{"compound": "Al2C3Hf8N3", "space_group": "#156", "method": "PBE", "ρ_calc [g/cm^3]": 11.41, "average nearest-neighbor distance ⟨d_NN⟩ [Å]": 2.355, "a-axis lattice constant [Å]": 3.246, "c lattice constant [Å]": 24.88, "Hf-site bond distance averaged over the first neighbor shell [Å]": 2.281}
{"compound": "In2Ga3B3N8", "space_group": "Pm", "method": "r2SCAN", "ρ_calc [g/cm^3]": 5.965, "average nearest-neighbor distance ⟨d_NN⟩ [Å]": 1.724, "a-axis lattice constant [Å]": 5.282, "b-axis length [Å]": 3.052, "c lattice constant [Å]": 10.07, "interaxial angle β in the conventional cell [°]": 90.14}
{"compound": "Al3As4B", "space_group": "#38", "method": "PBEsol", "ρ_calc [g/cm^3]": 3.958, "average nearest-neighbor distance ⟨d_NN⟩ [Å]": 2.277, "a-axis lattice constant [Å]": 3.847, "b-axis length [Å]": 7.751, "c lattice constant [Å]": 11.02, "average distance from the B site to its 4 nearest neighbors [Å]": 2.204}
{"compound": "BiPb2NbO6", "space_group": "P4/mmm", "method": "r2SCAN", "ρ_calc [g/cm^3]": 8.866, "average nearest-neighbor distance ⟨d_NN⟩ [Å]": 2.233, "a-axis lattice constant [Å]": 4.243, "c lattice constant [Å]": 8.451, "average distance from the Bi site to its 6 nearest neighbors [Å]": 2.183}
{"compound": "AlB5P6", "space_group": "#38", "method": "PBE+D3(BJ)", "ρ_calc [g/cm^3]": 2.268, "average nearest-neighbor distance ⟨d_NN⟩ [Å]": 1.881, "a-axis lattice constant [Å]": 6.817, "b-axis length [Å]": 3.277, "c lattice constant [Å]": 17.49, "P-site bond distance averaged over the first neighbor shell [Å]": 1.878}
{"compound": "TeV", "space_group": "#63", "method": "PBEsol", "ρ_calc [g/cm^3]": 7.164, "average nearest-neighbor distance ⟨d_NN⟩ [Å]": 2.757, "a-axis lattice constant [Å]": 4.194, "b-axis length [Å]": 7.196, "c lattice constant [Å]": 5.485, "average distance from the Te site to its 6 nearest neighbors [Å]": 2.773}
{"compound": "NbO8Ti3", "space_group": "#71", "method": "PBEsol", "ρ_calc [g/cm^3]": 4.712, "average nearest-neighbor distance ⟨d_NN⟩ [Å]": 1.963, "a-axis lattice constant [Å]": 5.929, "b-axis length [Å]": 6.559, "c lattice constant [Å]": 6.607, "average distance from the Ti site to its 6 nearest neighbors [Å]": 1.973}
{"compound": "Al3AsGa2Sb4", "space_group": "#160", "method": "PBE", "ρ_calc [g/cm^3]": 4.487, "average nearest-neighbor distance ⟨d_NN⟩ [Å]": 2.631, "a-axis lattice constant [Å]": 4.346, "c lattice constant [Å]": 53.09, "average distance from the Sb site to its 4 nearest neighbors [Å]": 2.680}
{"compound": "C3Si5", "space_group": "#8", "method": "PBEsol", "ρ_calc [g/cm^3]": 2.736, "average nearest-neighbor distance ⟨d_NN⟩ [Å]": 1.777, "a-axis lattice constant [Å]": 10.52, "b-axis length [Å]": 3.322, "c lattice constant [Å]": 7.462, "interaxial angle β in the conventional cell [°]": 124.8}
{"compound": "Nb2P3Ta", "space_group": "#139", "method": "PBEsol", "ρ_calc [g/cm^3]": 8.029, "average nearest-neighbor distance ⟨d_NN⟩ [Å]": 2.479, "a-axis lattice constant [Å]": 3.547, "c lattice constant [Å]": 15.11, "average distance from the P site to its 6 nearest neighbors [Å]": 2.513}
{"compound": "GeO2Zn", "space_group": "#12", "method": "rev-vdW-DF2", "ρ_calc [g/cm^3]": 5.877, "average nearest-neighbor distance ⟨d_NN⟩ [Å]": 2.045, "a-axis lattice constant [Å]": 4.426, "b-axis length [Å]": 4.264, "c lattice constant [Å]": 10.19, "interaxial angle β in the conventional cell [°]": 91.38}
{"compound": "CrN4Nb2Ti", "space_group": "#10", "method": "PBE", "ρ_calc [g/cm^3]": 7.074, "average nearest-neighbor distance ⟨d_NN⟩ [Å]": 2.122, "a-axis lattice constant [Å]": 5.239, "b-axis length [Å]": 3.039, "c lattice constant [Å]": 5.336, "interaxial angle β in the conventional cell [°]": 109.2}
{"compound": "sphalerite TeZn", "system": "uniaxially strained by -0.8% along [001]", "measured": "unstrained TeZn (F-43m): density = 5.636 g/cm³ (300 K)", "method": "PBE", "ρ_calc [g/cm^3]": 5.443, "average nearest-neighbor distance ⟨d_NN⟩ [Å]": 2.674, "shortest Te–X distance (X in the first shell) [Å]": 2.674, "longest Te–neighbour distance in the first coordination sphere [Å]": 2.674, "mean transverse strain ε_trans [%]": 0.286}
{"compound": "Mo3Ta", "space_group": "#71", "method": "PBEsol", "ρ_calc [g/cm^3]": 12.28, "average nearest-neighbor distance ⟨d_NN⟩ [Å]": 2.722, "a-axis lattice constant [Å]": 3.165, "b-axis length [Å]": 4.477, "c lattice constant [Å]": 8.950, "average distance from the Ta site to its 8 nearest neighbors [Å]": 2.753}
{"compound": "Fe2PtPd", "space_group": "I4/mmm", "method": "PBE", "ρ_calc [g/cm^3]": 12.33, "average nearest-neighbor distance ⟨d_NN⟩ [Å]": 2.684, "a-axis lattice constant [Å]": 7.707, "c lattice constant [Å]": 7.496}
{"compound": "K2WCl6", "space_group": "Fm-3m", "system": "+1% biaxial strain in the (001) plane", "method": "r2SCAN", "ρ_calc [g/cm^3]": 3.349, "average nearest-neighbor distance ⟨d_NN⟩ [Å]": 2.610, "shortest Cl–X distance (X in the first shell) [Å]": 2.363, "longest Cl–neighbour distance in the first coordination sphere [Å]": 2.373, "strain perpendicular to the (001) plane [%]": -1.147}
{"compound": "CoMoSi4", "space_group": "Cmme", "method": "PBE", "ρ_calc [g/cm^3]": 5.735, "average nearest-neighbor distance ⟨d_NN⟩ [Å]": 2.447, "a-axis lattice constant [Å]": 4.523, "b-axis length [Å]": 7.727, "c lattice constant [Å]": 8.855, "average distance from the Co site to its 10 nearest neighbors [Å]": 2.559}
{"compound": "tetragonal FLaO", "space_group": "#129", "measured": "a = 4.091, c = 5.836 Å (β); FLaO (phase not stated): density = 6.02 g/cm³", "method": "PBE", "ρ_calc [g/cm^3]": 5.891, "average nearest-neighbor distance ⟨d_NN⟩ [Å]": 2.481, "a-axis lattice constant [Å]": 4.091, "c lattice constant [Å]": 5.858, "d_min(La–any atom) [Å]": 2.400}
{"compound": "Al7As3Sb4", "space_group": "#8", "method": "r2SCAN", "ρ_calc [g/cm^3]": 4.035, "average nearest-neighbor distance ⟨d_NN⟩ [Å]": 2.533, "a-axis lattice constant [Å]": 18.32, "b-axis length [Å]": 4.218, "c lattice constant [Å]": 10.33, "interaxial angle β in the conventional cell [°]": 111.8}
{"compound": "HgMnTe2", "space_group": "#47", "method": "PBEsol", "ρ_calc [g/cm^3]": 8.401, "average nearest-neighbor distance ⟨d_NN⟩ [Å]": 2.929, "a-axis lattice constant [Å]": 4.128, "b-axis length [Å]": 4.157, "c lattice constant [Å]": 5.884, "average distance from the Hg site to its 6 nearest neighbors [Å]": 2.933}
{"compound": "AsB2Sb", "space_group": "#160", "method": "PBEsol", "ρ_calc [g/cm^3]": 5.738, "average nearest-neighbor distance ⟨d_NN⟩ [Å]": 2.116, "a-axis lattice constant [Å]": 3.546, "c lattice constant [Å]": 17.41, "average distance from the B site to its 4 nearest neighbors [Å]": 2.174}
{"compound": "Al2BiO6Sc", "space_group": "#14", "method": "PBEsol", "ρ_calc [g/cm^3]": 5.652, "average nearest-neighbor distance ⟨d_NN⟩ [Å]": 1.848, "a-axis lattice constant [Å]": 5.201, "b-axis length [Å]": 5.236, "c lattice constant [Å]": 9.965, "interaxial angle β in the conventional cell [°]": 119.0}
{"compound": "BiCuTe2", "space_group": "#160", "system": "under 4 GPa", "method": "PBE", "ρ_calc [g/cm^3]": 8.431, "average nearest-neighbor distance ⟨d_NN⟩ [Å]": 2.819, "average distance from the Bi site to its 7 nearest neighbors [Å]": 3.044}
{"compound": "InBPSb", "space_group": "R3m", "method": "PBEsol", "ρ_calc [g/cm^3]": 5.364, "average nearest-neighbor distance ⟨d_NN⟩ [Å]": 2.189, "a-axis lattice constant [Å]": 3.904, "c lattice constant [Å]": 19.59, "average distance from the Sb site to its 3 nearest neighbors [Å]": 2.370}
{"compound": "PdTe4Ti", "space_group": "#164", "method": "rev-vdW-DF2", "ρ_calc [g/cm^3]": 7.026, "average nearest-neighbor distance ⟨d_NN⟩ [Å]": 2.741, "a-axis lattice constant [Å]": 3.934, "c lattice constant [Å]": 11.72, "average distance from the Ti site to its 6 nearest neighbors [Å]": 2.803}
{"compound": "NiP2Se6Ti", "space_group": "#5", "method": "rev-vdW-DF2", "ρ_calc [g/cm^3]": 4.708, "average nearest-neighbor distance ⟨d_NN⟩ [Å]": 2.279, "a-axis lattice constant [Å]": 6.174, "b-axis length [Å]": 10.99, "c lattice constant [Å]": 6.918, "interaxial angle β in the conventional cell [°]": 105.2}
{"compound": "zinc-blende GeSi", "method": "r2SCAN", "ρ_calc [g/cm^3]": 3.923, "average nearest-neighbor distance ⟨d_NN⟩ [Å]": 2.401, "a-axis lattice constant [Å]": 5.545, "d_min(Si–any atom) [Å]": 2.401}
{"compound": "AlGaO8Os4", "space_group": "#216", "method": "PBEsol", "ρ_calc [g/cm^3]": 10.62, "average nearest-neighbor distance ⟨d_NN⟩ [Å]": 1.929, "a-axis lattice constant [Å]": 8.511, "average distance from the Os site to its 6 nearest neighbors [Å]": 2.117}
{"compound": "HfO4Sn", "space_group": "#88", "method": "PBEsol", "ρ_calc [g/cm^3]": 8.940, "average nearest-neighbor distance ⟨d_NN⟩ [Å]": 2.011, "a-axis lattice constant [Å]": 5.059, "c lattice constant [Å]": 10.48, "average distance from the Sn site to its 4 nearest neighbors [Å]": 1.991}
{"compound": "CdSe6Zn5", "space_group": "#156", "method": "LDA", "ρ_calc [g/cm^3]": 5.631, "average nearest-neighbor distance ⟨d_NN⟩ [Å]": 2.426, "a-axis lattice constant [Å]": 3.971, "c lattice constant [Å]": 19.72, "average distance from the Se site to its 4 nearest neighbors [Å]": 2.445}
{"compound": "ZrGeSi2O8", "space_group": "P3m1", "method": "r2SCAN", "ρ_calc [g/cm^3]": 2.329, "average nearest-neighbor distance ⟨d_NN⟩ [Å]": 1.673, "a-axis lattice constant [Å]": 5.468, "c lattice constant [Å]": 9.584, "average distance from the Zr site to its 4 nearest neighbors [Å]": 1.917}
{"compound": "AgO2Sc", "space_group": "#141", "method": "PBEsol", "ρ_calc [g/cm^3]": 6.248, "average nearest-neighbor distance ⟨d_NN⟩ [Å]": 2.127, "a-axis lattice constant [Å]": 4.379, "c lattice constant [Å]": 10.24, "average distance from the Ag site to its 4 nearest neighbors [Å]": 2.240}